Task: estimate the LAK on r²SCAN geometries result for a Zn atom (bonded to 4 O; 3.39 Å from the defect) at interstitial H (charge -1; as a hydroxyl; nearest metals Zn at 2.5 Å, Zn at 2.5 Å, Zn at 2.7 Å, Ga at 2.8 Å and In at 3.1 Å) in amorphous In-Ga-Zn oxide (In:Ga:Zn = 1:1:2) (remark: such values missed their lab check; a learned potential made the glass; it may ionize in a larger cell; metals trap two of the electrons, and in HSE06 such forms are almost never as stable as charge +1; includes a lasting rearrangement of the glass).
Answer: ⁶⁷Zn quadrupolar coupling constant C_Q 20.5 MHz

Task: estimate the LAK on r²SCAN geometries result for a Zn atom (bonded to 4 O; 3.73 Å from the defect) at an O vacancy holding one H (charge -1; as H on metal; the missing O was bonded to 1 Ga and 3 Zn; nearest metals Zn at 1.5 Å, Ga at 1.7 Å, Zn at 2.0 Å, Zn at 2.3 Å and Ga at 3.4 Å) in amorphous In-Ga-Zn oxide (In:Ga:Zn = 1:3:6) (remark: such values missed their lab check; a learned potential made the glass; metals trap two of the electrons, and in HSE06 such forms are almost never as stable as charge +1).
Answer: ⁶⁷Zn quadrupolar coupling constant C_Q 26.1 MHz

Q: What does LAK on r²SCAN geometries give for a Zn atom (bonded to 4 O; 3.49 Å from the defect) at an O vacancy with one H 2.3 Å away (charge +1; as H on metal; the missing O was bonded to 1 In, 1 Ga and 1 Zn; the metals nearest to the vacant site are In at 2.1 Å, Zn at 2.4 Å, Ga at 3.3 Å, In at 3.5 Å and Zn at 3.7 Å) in low-density a-InGaZnO4 model with ρ = 5.24 g·cm⁻³ (remark: such values missed their lab check; a learned potential made the glass; includes a lasting rearrangement of the glass)?
A: The ⁶⁷Zn quadrupolar coupling constant C_Q is 24.2 MHz.

Q: What does HSE06 on r²SCAN geometries give for a Zn atom (bonded to 4 O at 1.92 to 2.06 Å) in amorphous In-Zn-O with In:Zn = 1:1 (sample 6, generated by quenching, no defect introduced) (remark: such values missed their lab check; a learned potential made the glass)?
A: The ⁶⁷Zn quadrupolar coupling constant C_Q is 21.2 MHz.

Task: estimate the LAK on r²SCAN geometries result for a Zn atom (bonded to 4 O; 2.90 Å from the defect) (the higher in coupling of 2 such) at interstitial H (charge -1; as H on metal; nearest metals Zn at 1.7 Å, Zn at 1.8 Å, Zn at 2.9 Å, Zn at 2.9 Å and In at 3.1 Å) in amorphous In-Ga-Zn oxide (In:Ga:Zn = 5:1:6) (remark: such values missed their lab check; a learned potential made the glass; usually not the lowest form at this charge).
Answer: ⁶⁷Zn quadrupolar coupling constant C_Q 21.2 MHz

Q: What does r²SCAN give for a Zn atom (bonded to 5 O; 3.61 Å from the defect) at an O vacancy holding one H (charge +1; as H on metal; the missing O was bonded to 1 Ga and 3 Zn; nearest metals Zn at 1.8 Å, Zn at 1.9 Å, Zn at 2.8 Å, Ga at 3.0 Å and Zn at 3.2 Å) in amorphous Ga-Zn oxide (Ga:Zn = 1:2) (remark: such values missed their lab check; a learned potential made the glass; includes a lasting rearrangement of the glass)?
A: The ⁶⁷Zn quadrupolar coupling constant C_Q is 14.7 MHz and the EFG asymmetry parameter η is 0.36.

Task: estimate the HSE06 on r²SCAN geometries result for a Zn atom (bonded to 4 O; 3.04 Å from the defect) at interstitial H (charge -1; as a hydroxyl; nearest metals Zn at 2.3 Å, Zn at 2.5 Å, Zn at 2.8 Å, Zn at 3.0 Å and Zn at 3.4 Å) in amorphous Ga-Zn-O with Ga:Zn = 1:5 (remark: such values missed their lab check; a learned potential made the glass; metals trap two of the electrons, and in HSE06 such forms are almost never as stable as charge +1; includes a lasting rearrangement of the glass).
Answer: ⁶⁷Zn quadrupolar coupling constant C_Q 21.7 MHz

Q: What does HSE06 on r²SCAN geometries give for a Zn atom (bonded to 4 O; 3.37 Å from the defect) at interstitial H (charge -1; as H on metal; nearest metals In at 1.8 Å, Zn at 1.8 Å, Zn at 2.8 Å, Zn at 2.9 Å and Zn at 3.0 Å) in amorphous In-Zn-O with In:Zn = 1:5 (remark: such values missed their lab check; a learned potential made the glass; usually not the lowest form at this charge)?
A: The ⁶⁷Zn quadrupolar coupling constant C_Q is 25.0 MHz.